DFT results

- ScInTiZnN [Pmmm]: PET-OMat-S (machine-learned potential) volume 16.7 Å³ per atom
- La3Au2Si4 (010) [C2/m], 4.2 Å film: r2SCAN work function 3.53 eV
- Pb4SnTe5 [Immm]: PBEsol formation energy -0.36 eV per atom
- LaRu2GeP [I4mm], Ge_Ru⁰ defect, 25-atom cell: HSEsol density of states within about 0.4 eV of the Fermi level 0.381 states/eV per atom
- fluorite-type PtSn2 [Fm-3m], (110) surface, 6.8 Å film: LDA work function 4.66 eV
- Ni3Ge [P63/mmc], Ge_Ni⁰ defect, 24-atom cell, Ni-rich: MACE-MPA-0 (machine-learned potential) formation energy 1.46 eV
- HfZrTiVTe8 [Cm]: rev-vdW-DF2 magnetic moment 0.11 μB per atom
- Al3GaSn4Te4 [Pm]: r²SCAN+D3(BJ) bulk modulus 27 GPa
- CsGaP [Immm]: PBEsol density of states within about 0.2 eV of the Fermi level 0.286 states/eV per atom, shear modulus (Hill average) 13.69 GPa, Young's modulus (Hill average) 34.28 GPa, Poisson's ratio (Hill average) 0.252, longitudinal speed of sound in a polycrystal 3.174 km/s, transverse speed of sound in a polycrystal 1.828 km/s
- Zn4Cd6SeSTe8 [P1]: PBEsol volume 29.9 Å³ per atom
- Ga2AlP2Sb [Cm]: SCAN (remark: doubtful: it includes the strain energy of another functional's geometry) formation energy -0.39 eV per atom
- V2Mo2Ge3Si5 [Amm2], Hf_V defect (next to 3 Ge and 7 Si), 1 in 6: PBEsol density of states within about 0.4 eV of the Fermi level 0.343 states/eV per atom
- Zr3Cr2N5 [C2/m], v_Zr⁰ defect (site 1 of 2), 30-atom cell, from the pure elements: r2SCAN formation energy 2.05 eV
- Hf2WTiO8 (100) [Imm2], 10.0 Å film: BLYP density of states within about 0.2 eV of the Fermi level 0.321 states/eV per atom, spin polarisation near the Fermi level 69.41 %, largest spin moment on one atom 1.465 μB
- Mn3Fe4 (100) [I4mm], 4.9 Å film: PBEsol (remark: doubtful) mean distance to the nearest neighbour 2.369 Å, distance between the film's outermost nuclei 4.035 Å, shortest distance between two atoms 2.288 Å
- Ru2Co3Ni2 [Cm]: MACE-MPA-0 (machine-learned potential) lowest optical phonon at the zone centre (negative if imaginary) 137.2 cm⁻¹
- AgIn4 [I4/m]: N12 volume 23.5 Å³ per atom
- SrGeN2 [I-42d]: HSE06 theoretical widest gap near the Fermi level 3.914 eV, theoretical gap between filled and empty levels 3.914 eV
- LiBiF4 (101) [I41/a], 4.8 Å film: LDA ionization energy 7.08 eV
- PdAu3In3Sn3 [P3m1], (11-20) surface, 8.9 Å film: HSE06 (remark: doubtful) density of states within about 0.2 eV of the Fermi level 0.389 states/eV per atom
- Hg2Zn3Se3Te2 [R3m]: MACE-MPA-0 (machine-learned potential) lowest optical phonon at the zone centre (negative if imaginary) 20.32 cm⁻¹
- In3P2As (100) [Pmn21], 10.5 Å film: PBEsol theoretical smallest direct gap 0.953 eV
- Co2Hf3Si4 [C2/m], neutral Co vacancy, 27-atom cell, from the pure elements: PBEsol formation energy 1.54 eV
- InGa3Se4 [Pmm2], Sb substituting for Se (site 2 of 4), 1 in 16: r²SCAN+D3(BJ) (remark: doubtful) net spin moment of the cell 0.188 μB, largest spin moment on one atom 0.052 μB